DFT results

Compound  System  Method  Remark  Result
baddeleyite (ZrO2)  palladium dopant on a zirconium site, total magnetic moment 2 μB for q = +2 and 1 μB for q = +1, metastable configuration at q = +1  HISS  the same atoms are lower as another defect  generalised configuration coordinate offset ΔQ between the +2 and +1 charge states 2.82 amu^½ Å; maximum atomic displacement between charge states +2 and +1 0.18 Å
gold at the coincidence-lattice interface of ruthenium (0001) with the titanium-terminated (111) face of TiN  one impurity atom per 1.01 nm², near-coincidence match of 16:13 surface cells, in-plane rotation 13.9°, misfit accommodated by straining TiN 0.3% and 0.3%  DFT (r2SCAN)  not checked against measurements; an idealized interface, with no sites tried inside the TiN  minimum segregation energy over all sites, relative to a substitutional site in bulk Ru (negative if bound) -0.94 eV